Simulation summary

GGA-PBE gives Sc$_{2}$InN$_{3}$ in C2/m, No. 12 (remark: doubtful: it includes the strain energy of another functional's geometry) a formation energy of -1.11 eV/atom.
GGA-PBEsol gives the (010) face of In$_{2}$Ga$_{3}$As$_{4}$Sb in Cm, No. 8 (slab thickness = 4.2 Å) a theoretical energy gap of 1.42 eV.
DFT-LDA predicts that substitutional magnesium on the titanium site in Ti$_{2}$TaAlC$_{2}$ in P6$_{3}$/mmc, No. 194 (25% Mg doping) has an electronic DOS in a window of about ±0.4 eV centered on the Fermi energy of 0.436 states/eV per atom.
r²SCAN+rVV10 predicts that a sheet of SnGeSe$_{4}$ in P2/m, No. 10 (1 ML) (remark: doubtful: it includes the strain energy of another functional's geometry) has a formation energy of -0.22 eV/atom.
GGA-PBE predicts that LuScSbBi in R3m, No. 160 has an atomic volume of 27.8 A^3/atom.
MS2 predicts that a neutral Te monovacancy (V_Te) (6-fold site) in a sheet of Sb2SSeTe (20-atom cell) (remark: doubtful) has an electron affinity χ of 4.57 eV.
revPBE gives the (010) face of Nb$_{2}$WVO$_{8}$ in Cmm2, No. 35 (slab thickness = 6.8 Å) (remark: not the ground state; doubtful: it includes the strain energy of another functional's geometry) a surface energy σ of 0.70 J m-2.
DFT-LDA predicts that a neutral S-on-Mo antisite (site 1 of 2) in SnMoS2Se2 in P3m1 (36-atom cell, from the pure elements) (remark: doubtful: it includes the strain energy of another functional's geometry) has an energy of formation of 3.96 eV.
BLYP gives the (110) face of fluorite-type titanium hydride (slab thickness = 7.7 Å) a vacuum work function of 3.01 eV.
GGA-PBE predicts that Ti$_{4}$Ni$_{4}$Si$_{3}$Ge in Pm, No. 6 has an atomic volume of 13.4 A^3/atom.
DFT-LDA gives Ge$_{2}$SeTe in Cm, No. 8 (remark: doubtful: it includes the strain energy of another functional's geometry) a formation energy of -0.12 eV/atom.
GGA-PBE gives substitutional indium on the silicon site (site 1 of 3) in SnSiGe$_{2}$ in Pm, No. 6 (1/6 substitution) (remark: doubtful) a substitution energy of 0.29 eV.
GGA-PBEsol predicts that the (110) face of zincblende indium nitride (slab thickness = 10.6 Å) has a surface energy σ of 1.47 J m-2.
HSE06 hybrid DFT gives ScInN$_{2}$ in C2/m, No. 12 a theoretical maximum bandgap in the neighbourhood of the Fermi energy of 2.593 eV and a theoretical highest occupied to lowest unoccupied eigenvalue gap of 2.593 eV.
HSEsol predicts that a neutral nitrogen-on-aluminum antisite (site 2 of 2) in ScAl$_{2}$N$_{3}$ in P3m1, No. 156 (periodic cell with 24 atoms) has a theoretical maximum bandgap in the neighbourhood of the Fermi energy of 1.061 eV and a theoretical highest occupied to lowest unoccupied eigenvalue gap of 1.061 eV.
PW91 predicts that the (11-20) surface of Fe2Ni2AsP in R-3m (5.6 Å film) has a net magnetization of 0.52 μB per atom.
HSEsol predicts that a sheet of PbAs$_{2}$Se$_{2}$Te$_{2}$ in R-3m, No. 166 (2 layers thick) has a theoretical direct band gap of 0.778 eV.
PBE+D3(BJ) gives a neutral titanium-on-tellurium antisite (next to 2 Ti and 1 Zr) in ZrTi$_{2}$SnTe$_{8}$ in P2/m, No. 10 (relative to the pure elements, supercell of 24 atoms) an energy of formation of 1.89 eV.
DFT-LDA predicts that FeNiB$_{2}$ in Amm2, No. 38 has a net magnetization of 0.12 μB per atom.
r²SCAN+rVV10 predicts that a (100) film of W$_{3}$Mo$_{2}$ (~13 Å thick ({211} of the parent cubic lattice), outermost W replaced by Ta) has a vacuum work function of 3.90 eV.
rev-vdW-DF2 gives a sheet of MnNiSe$_{2}$ in R3m, No. 160 (2 layers thick) a net magnetization of 0.80 μB per atom.
GGA-PBE gives substitutional iodine on the tellurium site in Te$_{2}$Se in P1, No. 1 (1/18 substitution) a cell parameter a of 4.408 Å, a b lattice parameter of 4.401 Å, a length of lattice vector c of 5.785 Å, an average nearest-neighbor distance at the 2-coordinate dopant site of 3.225 Å and a ΔV$_{atom}$/V$_{atom}$ of -1.060 %.
CHGNet 0.3.0 (machine-learned potential) gives the (11-20) face of In$_{3}$AlN$_{4}$ in P3m1, No. 156 (slab thickness = 6.9 Å) a surface energy σ of 0.71 J m-2.
GGA-PBEsol gives a (110) film of gallium bismuthide (~13 Å thick, outermost Bi replaced by Sb) (remark: doubtful) a vacuum work function of 4.31 eV.